Simulation summary

BSE on r2SCAN predicts that DyTiO3Cl in C2/m has an oxygen K-edge XANES linear dichroic signal of 2.14 Mb and a BSE depth of the lowest-energy O K-edge XAS peak below the CBM of 1.1 eV.
BSE on r2SCAN predicts that ilmenite-type ZnTiO3 in R-3 has an oxygen K-edge XANES linear dichroic signal of 1.18 Mb and a BSE depth of the lowest-energy O K-edge XAS peak below the CBM of 1.5 eV.
BSE on r2SCAN gives MgHfO<sub>3</sub> in R3c an oxygen K-edge XANES linear dichroic signal of 0.81 Mb and a BSE depth of the lowest-energy O K-edge XAS peak below the CBM of 1.7 eV.
BSE on r2SCAN predicts that Ca<sub>2</sub>Ni<sub>3</sub>O<sub>8</sub> in C2/m has an oxygen K-edge XANES linear dichroic signal of 2.49 Mb and a BSE depth of the lowest-energy O K-edge XAS peak below the CBM of 0.9 eV.